Si(CH₃)₂(CHCH₂) adsorbed on Al/Cu-terminated η2-CuAl (001) (b < c < a axis convention) by rev-vdW-DF2 (remark: this method missed its lab check) => reaction energy to form it from the gases CH₄, SiH₄ and H₂ 1.31 eV
SiH3SiHSiH3 adsorbed on Si-terminated CoSi2(111) precovered with 1.3 iPr-amd per nm², 1.49 nm² cell, iPr-amd: N,N'-diisopropylacetamidinate by r²SCAN+rVV10//rev-vdW-DF2 (remark: the same calculation in rev-vdW-DF2 missed its lab check on clean surfaces; an adsorbed state may be short-lived) => ΔEf [SiH₄(g)/H₂(g) reference] -0.92 eV
interstitial O near the interface of amorphous Al2O3 on amorphous InGa3Zn2O8, 0.9 Å into the amorphous InGa3Zn2O8 from interface 2, bonded to 1 Al + 1 Ga + 1 O at charge +2, bonded to 1 Ga + 1 In + 1 Zn at charge -2, Fermi level at the VBM of amorphous InGa3Zn2O8, against O2 molecules by HISS (remark: one site in one model; the defect moves or rebonds away from this site; not checked against measurements) => defect formation energy in charge state +1 -0.01 eV
S substituting for O near the interface of amorphous HfO₂ on single-layer MoS₂, 1.4 Å into the amorphous HfO2 from interface 2, at a site bonded to 4 Hf, Fermi level at the VBM of monolayer MoS2, against orthorhombic S8 and O2 molecules by HSE06+D3(BJ) (remark: one site in one model; includes a wider rearrangement of the stack; not converged with the cell's size; not checked against measurements) => defect formation energy in charge state +2 0.72 eV
atomic O adsorbed on Rh(211) precovered with 5.6 O per nm², 1.78 nm² cell by optB88-vdW//rev-vdW-DF2 (remark: the same calculation in rev-vdW-DF2 missed its lab check on clean surfaces; the layer rearranges into a higher form than its reference, and a lower one may exist) => ΔEf [H₂O(g)/H₂(g) reference] 0.76 eV
Te on Si's site near the interface of pseudomorphic Si0.75Ge0.25 on Si(001), 2.1 Å into the Si0.75Ge0.25 from interface 1, at a site bonded to 4 Si, Fermi level at the VBM of Si0.75Ge0.25, against trigonal Te and Si by DFT (r2SCAN) (remark: one site in one model; includes a wider rearrangement of the stack; not checked against measurements) => defect formation energy in charge state +2 1.54 eV, defect formation energy in charge state +1 1.75 eV, defect formation energy in charge state 0 2.19 eV
HCO on Cl-precovered Ru(0001) (5.9 Cl/nm²), surface cell area 1.02 nm² by optB88-vdW//rev-vdW-DF2 (remark: the same calculation in rev-vdW-DF2 missed its lab check on clean surfaces) => reaction energy to form it from the gases CH₄, H₂O and H₂ 1.28 eV
Ir(cyclo[CCHCHCHCH])(cod) adsorbed on Ir(100), cod: 1,5-cyclooctadiene by rev-vdW-DF2 (remark: this method missed its lab check; an adsorbate's ring lies on the surface, and has nearly left its metal) => formation energy referenced to solid Ir and gas-phase CH₄ and H₂ 9.53 eV
CHCHCHCC surface species on a Ni₂Al₃(10-11) slab with aluminum termination by r²SCAN+rVV10//rev-vdW-DF2 (remark: the same calculation in rev-vdW-DF2 missed its lab check) => ΔEf [CH₄(g)/H₂(g) reference] 6.02 eV
interstitial H near SiO₂ on the (0001)/(000-1) faces of 4H-SiC, model 3, 3.1 Å into the amorphous SiO2 from interface 1, the Si face, (0001), of 4H-SiC against SiO2, bonded to 1 O at charge +1, bonded to 1 Si at charge -1, Fermi level at the VBM of 4H-SiC, against H2 molecules by HISS (remark: one site in one model; its rebonding leaves an atom further out short of a bond; the defect moves or rebonds away from this site; not checked against measurements) => defect formation energy in charge state 0 1.68 eV
atomic Rh adsorbed on Al/Rh-terminated RhAl(110) precovered with 3.0 Cl per nm², surface cell area 1.01 nm² by optB88-vdW//rev-vdW-DF2 (remark: the same calculation in rev-vdW-DF2 missed its lab check on clean surfaces) => formation energy against Rh(s) 0.99 eV, shift in adsorption energy vs. the clean surface (positive if weaker) 0.07 eV
Ga vacancy near the interface of a HfO₂ layer on a GaN(0001) substrate, 0.9 Å into the GaN from interface 1, the Ga face, (0001), of GaN against HfO2, at a site bonded to 3 N + 1 O, Fermi level at the VBM of GaN, against α-Ga by HISS (remark: one site in one model; the defect moves or rebonds away from this site; includes a wider rearrangement of the stack; a hybrid's energy for a metal is a doubtful reference; not checked against measurements) => defect formation energy in charge state +2 2.31 eV
interstitial H near the interface of pseudomorphic Al0.5Ga0.5N on GaN(0001), 2.7 Å into the GaN from interface 1, the Ga face, (0001), of GaN against Al0.5Ga0.5N, bonded to 1 N at charge +1, bonded to 3 Ga at charge -1, Fermi level at the VBM of GaN, against H2 molecules by HISS (remark: one site in one model; its depth differs with its charge; not checked against measurements) => defect formation energy in charge state +1 -1.21 eV
an O vacancy near the interface of HfO2/SiO2 on Si(001) (model 2), 3.7 Å into the amorphous HfO2 from interface 3, the second interface of SiO2 with HfO2, at a site bonded to 3 Hf, Fermi level at the VBM of Si, against O2 molecules by HISS (remark: one site in one model; not checked against measurements) => defect formation energy in charge state +1 5.08 eV, defect formation energy in charge state 0 6.43 eV
SiH3SiH2 adsorbed on Si-terminated Mo3Si(110) precovered with 14.8 F per nm², 1.35 nm² cell by r²SCAN+rVV10//rev-vdW-DF2 (remark: the same calculation in rev-vdW-DF2 missed its lab check on clean surfaces; the surface itself rearranges; the layer rearranges into a higher form than its reference, and a lower one may exist; the layer has a lower arrangement that the search missed; may include a further rebuilding of the surface) => ΔEf [SiH₄(g)/H₂(g) reference] -0.24 eV
SiH₂N(C(CH₃)(NCH₃))(CH₃) on NiSi(010) with an Ni/Si-terminated surface, indexed with b < a < c by rev-vdW-DF2 (remark: this method missed its lab check) => formation energy with CH₄(g), NH₃(g), SiH₄(g) and H₂(g) as reference species 1.74 eV